First-principles data

A Ga atom occupying a Cd lattice site in ZnCdTe2 (R3m, no. 160) (1 out of 7) was studied in GGA-PBE (remark: doubtful), where its substitutional energy equals 0.72 eV.
Within TPSS, Ag substituting for Ru in RuAl2 (I4/mmm) (under -0.5% of biaxial strain in the (001) plane, 1 in 9) (remark: doubtful: it includes the strain energy of another functional's geometry) is found to have a substitutional energy of 2.70 eV.
An In atom occupying a Si lattice site (site 3 of 8) in SnGeSi4 (Cm, no. 8) (1 out of 24) was studied in r²SCAN, where its substitutional energy equals 0.88 eV.
A vanadium atom occupying a Ta lattice site in TaWTe4 (P-6m2, no. 187) (1 out of 4) was studied in LDA (remark: doubtful: it includes the strain energy of another functional's geometry), where its substitutional energy equals 0.01 eV.
Si substituting for Ga in CuGaSe2 (P-4m2) (1 in 8) was studied in GGA-PBE (remark: doubtful: it includes the strain energy of another functional's geometry), where its substitutional energy equals 1.57 eV.
A Bi atom occupying a W lattice site in MoWS3Se (P3m1, no. 156) (1 out of 4) was studied in MACE-MPA-0+D3(BJ) (machine-learned potential), where its substitutional energy equals 5.32 eV.
Nb substituting for Sn (next to 3 S and 3 Se) in Sn4S5Se3 (R3m) (1 in 8) was studied in GGA-PBEsol, where its substitutional energy equals -0.72 eV.
A B atom occupying a N lattice site in AlW2N (P6_3/mmc, no. 194) (1 out of 8) was studied in GGA-PBE, where its substitutional energy equals 0.02 eV.
Within GGA-PBEsol, a Cl atom occupying a Se lattice site in HgCdSeTe (R3m, no. 160) (1 out of 7) (remark: doubtful: it includes the strain energy of another functional's geometry) is found to have a substitutional energy of 0.22 eV.
An Al atom occupying a Si lattice site (site 1 of 2) in Si3GeO8 (C2, no. 5) (1 out of 12) was studied in SevenNet-0 (machine-learned potential), where its substitutional energy equals 1.55 eV.
Within GGA-PBE, Bi substituting for Te (site 3 of 3) in Hf2SeTe3 (P3m1) (1 in 12) (remark: doubtful: it includes the strain energy of another functional's geometry) is found to have a substitutional energy of 1.66 eV.
A Sb atom occupying an Ag lattice site in AgAuTe4 (P2/c, no. 13) (1 out of 4) was studied in r²SCAN+rVV10 (remark: doubtful: this method may have relaxed the cell to another structure than the given one), where its substitutional energy equals 0.75 eV.